formula, symmetry, system, theory, remark, result
HfV3O8, Pm, -, SevenNet-l3i5 (machine-learned potential), -, atomic volume 18 Å³/atom
Hf4C3N, Pm-3m, "biaxially strained by +2.4% in the (001) plane, cell otherwise fixed", CHGNet 0.3.0 (machine-learned potential), -, elastic strain energy 25.42 meV/atom; average of the two in-plane principal stresses (tension taken as positive) 11.87 GPa
trigonal Se, -, ε_biax = -0.5% in the (0001) plane, PBE+D3(BJ), -, elastic strain energy 0.164 meV/atom; average of the two in-plane principal stresses (tension taken as positive) -0.146 GPa
GeBr4, P21/c, at 1 GPa, DFT (LDA), doubtful, hole eff. mass (directional harmonic avg.) 1.944 m_0
Pd2RuNiGe2, P-6m2, -, DFT (LDA), doubtful: it includes the strain energy of another functional's geometry, formation energy from the elements -0.2 eV per atom
vacancy-ordered double perovskite Cs2SnBr6, Fm-3m, -, DFT (LDA), -, formation energy from the elements -1.6 eV per atom
NbWMo2, Cmm2, -3% uniaxial strain along [100], DFT-PBE, -, length of lattice vector a 3.097 Å; cell length b 4.565 Å; length of lattice vector c 9.134 Å; density 12.06 g/cm^3; avg. NN distance rNN 2.721 Å; shortest center-to-vertex distance in the Nb coordination polyhedron 2.758 Å
CsMnH3, Pm-3m, -, DFT (r2SCAN), -, atomic volume 15 Å³/atom
SnMgSiGeN4, Cm, ε_biax = +2% in the (001) plane, HSE06@PBE, -, theoretical minimum direct energy gap 2.887 eV
Hf3ZrN4, R-3m, +1% biaxial strain in the (10-10) plane, DFT-PBE, -, out-of-plane strain normal to (10-10) -0.737 %
H2InCrO4, Pm, -, MACE-MPA-0 (machine-learned potential), -, atomic volume 9 Å³/atom
TaGe, Cmmm, -, DFT (r2SCAN), -, atomic volume 19 Å³/atom